Calculated properties

Within r2SCAN+U, rhombohedral KMnP₃O₉ in R3, rhombohedral is found to have a nearest neighbours (P–O) of 1.49 Å, a nearest neighbours (Mn–O) of 2.16 Å and a nearest neighbours (K–O) of 2.80 Å.
Within r2SCAN+rVV10, monoclinic KCrO₃(IO₃) in P2₁/c, monoclinic is found to have an electron mass (at 7° from c) of 3.8 m_e, an electron mass (along b) of 8.3 m_e and an electron mass (at 7° from the normal to the bc plane) of 16 m_e.
rhombohedral YbPuO₄ in R-3m, rhombohedral was studied in r2SCAN+U, where its electrons per atom (filled shells, Pu 5f) equals 4.7, its band centre from the valence band top (filled shells, Pu 5f) equals -1.63 eV, its electrons per atom (filled shells, O 2p) equals 4.7 and its band centre from the valence band top (filled shells, O 2p) equals -2.66 eV.
Within r²SCAN, EuFe4Sb12 in Im-3 is found to have a volume of 22.9 Å³/atom.
monoclinic KV₄O₈ in C2/m, monoclinic was studied in r2SCAN+U, where its magnetisation equals 0.40 T.
tetragonal GaHfMoO₆ in P4₂nm, tetragonal was studied in HSE, where its calculated least direct gap equals 2.31 eV.
Within r²SCAN, orthorhombic YNiCu₂Zn in Imm2, orthorhombic is found to have a reflectance (450 nm) of 57 %, a reflectance (550 nm) of 61 %, a reflectance (633 nm) of 63 % and a reflectance (650 nm) of 64 %.
Within r2SCAN+rVV10, triclinic NaReH₂Cl₈ in P-1, triclinic is found to have a nearest neighbours (H–Cl) of 1.30 Å, a nearest neighbours (Re–Cl) of 2.30 Å and a nearest neighbours (Na–Cl) of 2.75 Å.
Within r2SCAN+U, triclinic MnCr(PO₄)₂ in P1, triclinic is found to have a calculated band gap of 1.19 eV.
Within r²SCAN, CaNiGa in P4/nmm is found to have a wavelength (dip in reflectance) of 480 nm and a reflectance (dip in reflectance) of 45 %.
orthorhombic Sr₂Ni₂In in Cmmm, orthorhombic was studied in r²SCAN, where its absorption of a small sphere in water (400 to 700 nm) equals 23 μm²/μm³ and its absorption of a small sphere in water (700 to 1350 nm) equals 7.4 μm²/μm³.
Within r²SCAN, Y5Si4 in P41212 is found to have a mean Bader charge (Y) of 1.53 e and a mean Bader charge (Si) of -1.92 e.
KIn3Cr2O8(OH)6 in R-3m was studied in r²SCAN, where its electrons per atom (filled shells, K 3p) equals 6.0, its band centre from the valence band top (filled shells, K 3p) equals -10.58 eV, its electrons per atom (filled shells, In 5s) equals 0.5, its band centre from the valence band top (filled shells, In 5s) equals -5.27 eV, its electrons per atom (filled shells, In 5p) equals 0.7 and its band centre from the valence band top (filled shells, In 5p) equals -3.51 eV.
Within r²SCAN, tetragonal TiTaMnRu in P4mm, tetragonal is found to have a mean Bader charge (Ti) of 1.35 e, a mean Bader charge (Ta) of 0.93 e, a mean Bader charge (Mn) of -0.86 e and a mean Bader charge (Ru) of -1.42 e.
Within r²SCAN, orthorhombic BaSrPd₂Tl₄ in Amm2, orthorhombic is found to have a quadrupole coupling size (Sr) of 37.1 MHz and a highest NQR line (Sr) of 5.80 MHz.
hexagonal Sc₂C (discandium carbide) in P6₃/mmc, hexagonal was studied in r²SCAN, where its nearest neighbours (Sc–C) equals 2.27 Å.
monoclinic NiCo₂SiO₄ in Cm, monoclinic was studied in r2SCAN+U shifted to the HSE06 gap, where its refractive index at long wavelengths equals 2.21, its electronic permittivity equals 4.88, its refractive index at 589 nm equals 2.56, its birefringence at long wavelengths equals 0.177, its birefringence at 589 nm equals 0.414 and its onset of direct absorption at 1 per μm equals 2.33 eV.
monoclinic K₂PuAs₂O₆ in C2/m, monoclinic was studied in r²SCAN, where its formation energy equals -2.13 eV/atom.
Within r²SCAN, monoclinic BaSO₃ (barium sulfite) in P2₁/m, monoclinic is found to have a field gradient Vzz (Ba) of -5.38 ×10²¹ V/m², a field gradient's asymmetry (Ba) of 0.25, a quadrupole coupling size (Ba) of 30.7 MHz, a highest NQR line (Ba) of 15.5 MHz, a field gradient Vzz (S) of -20.0 ×10²¹ V/m² and a field gradient's asymmetry (S) of 0.01.
Within r²SCAN, orthorhombic MgB in Fmmm, orthorhombic is found to have a formation energy of -0.12 eV/atom.
Within r2SCAN+rVV10, hexagonal TlPuS₂ in P6₃/mmc, hexagonal is found to have a magnetic moment of 0.00 μB/atom.
Au14SnGe in Amm2 was studied in r²SCAN, where its volume equals 17.9 Å³/atom.
tetragonal AcCdPO in P4/nmm, tetragonal was studied in r²SCAN, where its electron mass (in the ab plane) equals 0.24 m_e and its electron mass (along c) equals 0.98 m_e.
Within r²SCAN, EuSn in Cmcm is found to have a states at the Fermi level of 0.68 per eV per atom.